Computed values

compound & case & functional & remark & result \\
\hline
P at the Σ19 (116)[1-10] STGB in bcc Mo & areal solute density 1/0.61 nm⁻² & GGA-PBEsol & only its sign in r2SCAN was checked against measurements & effect of solute on work of separation, per solute atom, Rice-Wang (positive = cohesion-enhancing, negative = embrittling), ground-state solute site on either fracture surface -0.62 eV \\
W at the Cu Σ11 (113) symmetric tilt GB with [1-10] tilt axis (fcc) & areal solute density 1/0.85 nm⁻² & r²SCAN & only its sign was checked against measurements & Δ(2γ_int) per solute atom in the Rice-Wang model, solute in the as-cleaved position (negative = embrittling) 1.33 eV; work of separation with solute minus that without, per area (solute not moved to another surface site after cleavage) 0.25 J m-2 \\
Cl substituting for Ni at the metastable form of the coincidence interface of Si-terminated NiSi2(111) with O-terminated α-quartz SiO2(0001) & area per solute 0.88 nm², supercell with 7:4 surface cells, rotation angle 19.1°, in-plane strains in SiO$_{2}$ of 2.4% and 2.4% & RPBE & the same calculation in r2SCAN missed its lab check; an idealized interface, with no sites tried inside the SiO2; the partner has distorted; the clean interface may be only metastable; a lower, rearranged form isn't counted; the fracture surfaces are metastable; the conductor would break within itself first; the bare oxygen-rich face may have a lower form & Δ(2γ_int) per solute atom in the Rice-Wang model, solute on the NiSi$_{2}$ fracture surface (negative = embrittling) -1.55 eV \\
S substituting for Al at the (211) twin boundary in θ-CuAl2 & one solute atom per 0.74 nm² & GGA-PBEsol & not checked against measurements & effect of solute on work of separation, per solute atom, Rice-Wang (positive = cohesion-enhancing, negative = embrittling), ground-state solute site on either fracture surface -1.53 eV \\
O at the Σ7 (0001) twist grain boundary in hcp Ru & one solute atom per 1.33 nm² & GGA-PBEsol & only its sign in r2SCAN was checked against measurements & effect of solute on work of separation, per solute atom, Rice-Wang (positive = cohesion-enhancing, negative = embrittling), ground-state solute site on either fracture surface -3.12 eV \\
fcc Ir Σ3(112)[1-10] symmetrical tilt grain boundary with Cl solute & areal solute density 1/0.72 nm⁻² & RPBE & only its sign in r2SCAN was checked against measurements & Δ(2γ_int) per solute atom in the Rice-Wang model, solute in the as-cleaved position (negative = embrittling) -3.61 eV \\
Cr at the coincidence interface of Cu(111) with β-Si3N4(0001) & one solute atom per 0.50 nm², matched at 9:1 surface cells, rotated by 0°, Si3N4 strained by -0.3% and -0.3% & GGA-PBEsol & the same calculation in r2SCAN missed its lab check; an idealized interface, with no sites tried inside the Si3N4; the conductor would break within itself first; the fracture surfaces are metastable & Δ(2γ_int) per solute atom in the Rice-Wang model, solute on the Cu fracture surface (negative = embrittling) 0.66 eV \\
interstitial H at the (103)[010] symmetric tilt grain boundary in C11b WSi$_{2}$ & areal solute density 1/1.00 nm⁻² & RPBE & not checked against measurements & effect of solute on work of separation, per solute atom, Rice-Wang (positive = cohesion-enhancing, negative = embrittling), ground-state solute site on either fracture surface -1.54 eV \\
interstitial C at the coincidence interface of tetragonal MoSi2(110) with bcc Ta(110) & one solute atom per 1.06 nm², with Ta strained 1.4% and -3.1% to fit a 3:7 surface-cell match at 24.7° rotation & r²SCAN & this method missed its lab check; an idealized interface, with no sites tried inside the Ta; the conductor would break within itself first & Δ(2γ_int) per solute atom in the Rice-Wang model, solute on the MoSi$_{2}$ fracture surface (negative = embrittling) 0.72 eV; change in ideal work of separation per unit area on solute segregation, solute remaining on the MoSi$_{2}$ surface 0.11 J m-2 \\
interfacial Mn at coincident Ru(0001)/3C-SiC(111) (Si-terminated) & area per solute 0.76 nm², supercell with 4:3 surface cells, rotation angle 30°, in-plane strains in SiC of 1.4% and 1.4% & RPBE & the same calculation in r2SCAN missed its lab check; an idealized interface, with no sites tried inside the SiC; includes a transfer of charge that parted faces wouldn't have & Δ(2γ_int) per solute atom in the Rice-Wang model, solute on the SiC fracture surface (negative = embrittling) 0.18 eV \\
fcc Al Σ3(112)[1-10] symmetrical tilt grain boundary with F solute & areal solute density 1/0.78 nm⁻² & r²SCAN & only its sign was checked against measurements & effect of solute on work of separation, per solute atom, Rice-Wang (positive = cohesion-enhancing, negative = embrittling), ground-state solute site on either fracture surface -1.45 eV; change in the Griffith work of interfacial separation due to the solute (most stable site on either fracture surface) -0.30 J m-2 \\
oxygen at the Σ5 (001) twist grain boundary in face-centered cubic rhodium & areal solute density 1/0.72 nm⁻² & r²SCAN & only its sign was checked against measurements & Δ(2γ_int) per solute atom in the Rice-Wang model, solute in the as-cleaved position (negative = embrittling) -1.82 eV; work of separation with solute minus that without, per area (solute not moved to another surface site after cleavage) -0.40 J m-2 \\